{"formula": "Pb2HfTaO6", "sg": "Fm-3m, No. 225", "xc": "DFT-LDA", "density of states at the Fermi level [states/eV per atom]": 0.437}
{"formula": "ordered AgGaS0.5Se1.5", "sg": "P3m1, No. 156", "xc": "PBE+D3(BJ)", "remark": "doubtful", "density of states at the Fermi level [states/eV per atom]": 0.725}
{"formula": "PbSiGe2", "sg": "P3m1, No. 156", "case": "(0001) biaxial strain, ε = +1.5%", "xc": "r2SCAN meta-GGA", "density of states at the Fermi level [states/eV per atom]": 0.194}
{"formula": "Ta3Co3Ge2Si", "sg": "P-6", "xc": "r2SCAN meta-GGA", "density of states at the Fermi level [states/eV per atom]": 0.615}
{"formula": "LaZrC4", "sg": "C2/m, No. 12", "xc": "GGA-PBEsol", "density of states at the Fermi level [states/eV per atom]": 0.254}
{"formula": "VS2", "sg": "P-3m1", "case": "+2.4% biaxial strain in the (0001) plane", "xc": "r²SCAN+rVV10", "density of states at the Fermi level [states/eV per atom]": 1.035, "⟨v_F⟩ [10⁵ m/s]": 2.452, "energy difference ΔE with respect to the unstrained lattice [meV atom⁻¹]": 11.68, "average in-plane stress (tensile positive) [GPa]": 4.368}
{"formula": "rock-salt VH", "sg": "Fm-3m", "xc": "GGA-PBE", "density of states at the Fermi level [states/eV per atom]": 0.806, "⟨v_F⟩ [10⁵ m/s]": 3.008}
{"formula": "HfZr2CN2", "sg": "P3m1, No. 156", "xc": "DFT-LDA", "density of states at the Fermi level [states/eV per atom]": 0.316}
{"formula": "Pd3Zn3Al2", "sg": "Pmm2, No. 25", "xc": "DFT-LDA", "density of states at the Fermi level [states/eV per atom]": 0.294}
{"formula": "In2SbBi", "sg": "P4mm", "case": "at 6 GPa", "xc": "PBE+D3(BJ)", "density of states at the Fermi level [states/eV per atom]": 0.387, "⟨v_F⟩ [10⁵ m/s]": 7.287}
{"formula": "TlInNP", "sg": "R3m, No. 160", "case": "under 6 GPa pressure", "xc": "GGA-PBE", "density of states at the Fermi level [states/eV per atom]": 0.185}
{"formula": "SrCd2Sb2", "sg": "P-3m1", "xc": "DFT-LDA", "density of states at the Fermi level [states/eV per atom]": 0.028}
{"formula": "ordered Hf0.25Ti0.75N", "sg": "P4/mmm, No. 123", "xc": "LAK", "density of states at the Fermi level [states/eV per atom]": 0.417}
{"formula": "CuPdAgIn", "sg": "F-43m, No. 216", "xc": "GGA-PBE", "density of states at the Fermi level [states/eV per atom]": 0.340, "⟨v_F⟩ [10⁵ m/s]": 10.85}
{"formula": "hafnium(III) nitride", "sg": "P63/mmc, No. 194", "case": "ε_biax = +1% in the (0001) plane, all other strains zero", "xc": "r2SCAN meta-GGA", "density of states at the Fermi level [states/eV per atom]": 0.256}
{"formula": "Gd2Au2GaAs", "sg": "P-6m2, No. 187", "xc": "r2SCAN meta-GGA", "density of states at the Fermi level [states/eV per atom]": 0.448, "largest atomic spin magnetic moment [μ_B]": 7.099}
{"formula": "BaSnO2S", "sg": "P4/mmm, No. 123", "case": "under 5 GPa pressure", "xc": "r2SCAN meta-GGA", "density of states at the Fermi level [states/eV per atom]": 0.037}
{"formula": "ZrVC2", "sg": "P4/mmm, No. 123", "case": "ε_biax = +3% in the (001) plane, all other strains zero", "xc": "r2SCAN meta-GGA", "density of states at the Fermi level [states/eV per atom]": 0.508, "⟨v_F⟩ [10⁵ m/s]": 3.976, "energy difference ΔE with respect to the unstrained lattice [meV atom⁻¹]": 35.01, "average in-plane stress (tensile positive) [GPa]": 15.70}
{"formula": "Ti2S3O", "sg": "Amm2, No. 38", "case": "under uniaxial strain of +1.6% in the [010] direction", "xc": "r2SCAN meta-GGA", "density of states at the Fermi level [states/eV per atom]": 0.065}
{"formula": "PtMoSe3Te", "sg": "P3m1, No. 156", "xc": "LDA (VWN)", "density of states at the Fermi level [states/eV per atom]": 0.446}
{"formula": "Pd2AuAg", "sg": "C2/m", "case": "at 15 GPa", "xc": "GGA-PBEsol", "density of states at the Fermi level [states/eV per atom]": 0.537, "⟨v_F⟩ [10⁵ m/s]": 5.630}
{"formula": "2H-VTe2", "sg": "P63/mmc", "xc": "rev-vdW-DF2", "density of states at the Fermi level [states/eV per atom]": 0.368, "spin polarization ratio near the Fermi energy [%]": -49.15, "largest atomic spin magnetic moment [μ_B]": 0.867}
{"formula": "gamma′-tetracobalt nitride", "case": "constrained to the Mn4N lattice", "xc": "GGA-PBEsol", "density of states at the Fermi level [states/eV per atom]": 1.495, "spin polarization ratio near the Fermi energy [%]": -82.35, "Hill shear modulus [GPa]": 108.9, "aggregate Young's modulus Y (VRH) [GPa]": 283.7, "elastic tensor component C11 [GPa]": 439.1, "elastic tensor component C12 [GPa]": 140.0}
{"formula": "FePdAgIn", "sg": "F-43m", "case": "at 8 GPa", "xc": "GGA-PBE", "density of states at the Fermi level [states/eV per atom]": 0.635, "⟨v_F⟩ [10⁵ m/s]": 4.196, "spin polarization ratio near the Fermi energy [%]": -52.04, "largest atomic spin magnetic moment [μ_B]": 2.933}